formula, system, theory, remark, result
amorphous InGaZnO4 of low density (4.75 g/cm³), nearest metal to an H on metal at an O vacancy holding two H (charge 0), LAK on r²SCAN geometries, such values missed their lab check; a learned potential made the glass, mean absolute ⁶⁷Zn quadrupolar coupling constant C_Q over 5 sites where that atom is Zn 19.7 MHz; ⁶⁷Zn C_Q magnitude (min of 5 Zn sites) 8.8 MHz; upper end of the range of ⁶⁷Zn C_Q magnitudes across 5 sites occupied by zinc 29.8 MHz; spread (1 s.d.) in the absolute value of the nuclear quadrupole coupling constant C_Q of ⁶⁷Zn among 5 sites where the atom is zinc 8.4 MHz; mean absolute ⁷¹Ga NQCC (C_Q) across 6 sites where that atom is Ga 23.2 MHz; minimum magnitude of C_Q(⁷¹Ga) over 6 such Ga sites 10.4 MHz
amorphous phase of In-Ga-Zn-O with 1:3:2 cation stoichiometry, metal atom (of those within 4 Å) whose 1s level changes most at an O vacancy (charge +2), r2SCAN, such values missed their lab check; a learned potential made the glass; most sites include a lasting rearrangement of the glass, mean absolute ⁶⁷Zn quadrupolar coupling constant C_Q over 9 sites where that atom is Zn 34.3 MHz; ⁶⁷Zn C_Q magnitude (min of 9 Zn sites) 8.3 MHz; upper end of the range of ⁶⁷Zn C_Q magnitudes across 9 sites occupied by zinc 53.1 MHz; spread (1 s.d.) in the absolute value of the nuclear quadrupole coupling constant C_Q of ⁶⁷Zn among 9 sites where the atom is zinc 16.6 MHz; size of the quadrupole coupling C_Q of ⁶⁷Zn (mean over the 3 sites where it's bonded to 3 O) 50.8 MHz; size of the quadrupole coupling C_Q of ⁶⁷Zn (mean over the 4 sites where it's bonded to 4 O) 20.8 MHz
amorphous indium zinc oxide with an atomic In:Zn ratio of 1:2, nearest metal to an H on metal at interstitial H (charge -1), LAK on r²SCAN geometries, such values missed their lab check; a learned potential made the glass; some sites may ionize in a larger cell; some sites aren't minima in HSE06; some sites include a lasting rearrangement of the glass; most sites probably have a lower form, mean absolute ⁶⁷Zn quadrupolar coupling constant C_Q over 7 sites where that atom is Zn 20.9 MHz; ⁶⁷Zn C_Q magnitude (min of 7 Zn sites) 16.4 MHz; upper end of the range of ⁶⁷Zn C_Q magnitudes across 7 sites occupied by zinc 29.1 MHz; spread (1 s.d.) in the absolute value of the nuclear quadrupole coupling constant C_Q of ⁶⁷Zn among 7 sites where the atom is zinc 4.4 MHz
amorphous indium zinc oxide with an atomic In:Zn ratio of 1:5, metal with a share of the trapped electrons at interstitial H (charge -1; with two electrons trapped on metals), LAK on r²SCAN geometries, such values missed their lab check; a learned potential made the glass; most sites may ionize in a larger cell; some sites include a lasting rearrangement of the glass; most sites are probably less stable than at charge +1, mean absolute ⁶⁷Zn quadrupolar coupling constant C_Q over 10 sites where that atom is Zn 18.3 MHz; ⁶⁷Zn C_Q magnitude (min of 10 Zn sites) 7.8 MHz; upper end of the range of ⁶⁷Zn C_Q magnitudes across 10 sites occupied by zinc 33.5 MHz; spread (1 s.d.) in the absolute value of the nuclear quadrupole coupling constant C_Q of ⁶⁷Zn among 10 sites where the atom is zinc 8.4 MHz
amorphous gallium zinc oxide with an atomic Ga:Zn ratio of 1:1, metal with a share of the trapped electrons at an O vacancy (charge 0), r2SCAN, such values missed their lab check; a learned potential made the glass, mean absolute ⁶⁷Zn quadrupolar coupling constant C_Q over 5 sites where that atom is Zn 18.4 MHz; ⁶⁷Zn C_Q magnitude (min of 5 Zn sites) 15.4 MHz; upper end of the range of ⁶⁷Zn C_Q magnitudes across 5 sites occupied by zinc 19.9 MHz; spread (1 s.d.) in the absolute value of the nuclear quadrupole coupling constant C_Q of ⁶⁷Zn among 5 sites where the atom is zinc 1.8 MHz; mean absolute ⁷¹Ga NQCC (C_Q) across 10 sites where that atom is Ga 21.7 MHz; minimum magnitude of C_Q(⁷¹Ga) over 10 such Ga sites 11.6 MHz
amorphous phase of In-Ga-Zn-O with 3:1:2 cation stoichiometry, metal atom (of those within 4 Å) whose 1s level changes most at an O vacancy (charge +2), r2SCAN, such values missed their lab check; a learned potential made the glass; some sites include a lasting rearrangement of the glass, mean absolute ⁶⁷Zn quadrupolar coupling constant C_Q over 9 sites where that atom is Zn 39.2 MHz; ⁶⁷Zn C_Q magnitude (min of 9 Zn sites) 18.8 MHz; upper end of the range of ⁶⁷Zn C_Q magnitudes across 9 sites occupied by zinc 54.3 MHz; spread (1 s.d.) in the absolute value of the nuclear quadrupole coupling constant C_Q of ⁶⁷Zn among 9 sites where the atom is zinc 13.1 MHz; size of the quadrupole coupling C_Q of ⁶⁷Zn (mean over the 5 sites where it's bonded to 3 O) 48.6 MHz; size of the quadrupole coupling C_Q of ⁶⁷Zn (mean over the 4 sites where it's bonded to 4 O) 27.5 MHz
amorphous indium zinc oxide with an atomic In:Zn ratio of 2:1, nearest metal to an H on metal at interstitial H (charge -1), HSE06 on r²SCAN geometries, such values missed their lab check; a learned potential made the glass; most sites probably have a lower form, mean absolute ⁶⁷Zn quadrupolar coupling constant C_Q over 4 sites where that atom is Zn 20.4 MHz; ⁶⁷Zn C_Q magnitude (min of 4 Zn sites) 16.7 MHz; upper end of the range of ⁶⁷Zn C_Q magnitudes across 4 sites occupied by zinc 23.7 MHz; spread (1 s.d.) in the absolute value of the nuclear quadrupole coupling constant C_Q of ⁶⁷Zn among 4 sites where the atom is zinc 2.9 MHz
amorphous indium zinc oxide with an atomic In:Zn ratio of 1:3, nearest metal to an H on metal at interstitial H (charge -1), r2SCAN, such values missed their lab check; a learned potential made the glass; some sites include a lasting rearrangement of the glass; most sites probably have a lower form, mean absolute ⁶⁷Zn quadrupolar coupling constant C_Q over 15 sites where that atom is Zn 15.5 MHz; ⁶⁷Zn C_Q magnitude (min of 15 Zn sites) 7.3 MHz; upper end of the range of ⁶⁷Zn C_Q magnitudes across 15 sites occupied by zinc 22.6 MHz; spread (1 s.d.) in the absolute value of the nuclear quadrupole coupling constant C_Q of ⁶⁷Zn among 15 sites where the atom is zinc 3.8 MHz; size of the quadrupole coupling C_Q of ⁶⁷Zn (mean over the 10 sites where it's bonded to 3 O and 1 H) 15.0 MHz; size of the quadrupole coupling C_Q of ⁶⁷Zn (mean over the 4 sites where it's bonded to 4 O and 1 H) 17.1 MHz